DFT results

anticotunnite Rb2S, (010)-oriented surface, 5.0 Å thin film; PBE0@PBE; theoretical band gap Eg: 2.65 eV
NaAlSSe (space group R3m), (11-20) surface, 5.4 Å film; LDA; surface energy γ: 0.68 J m-2
CdBrI (space group P3m1), 2D sheet, 2L; PBE+D3; energy of cleavage: 0.21 J m-2
Cd2SeTe (space group P3m1), (11-20) surface, 4.5 Å film; LDA; IP: 5.80 eV
Hf2CN (space group C2/m); r2SCAN; DOS near EF (about ±0.2 eV): 0.217 states/eV per atom
CoFe4 (space group I4/m); BLYP; DOS near EF (about ±0.2 eV): 0.523 states/eV per atom; spin polarization near the Fermi level: -8.14 %; maximum local spin moment: 2.538 μ_B
ordered Si0.5Ge0.5 (space group Pm), Li(i)⁰ center, supercell of 32 atoms, under silicon-rich conditions; PBEsol; defect formation enthalpy ΔHf: 0.10 eV
tetragonal rutile SnO2, (001)-oriented surface, 4.9 Å thin film; PBE; surface energy γ: 1.90 J m-2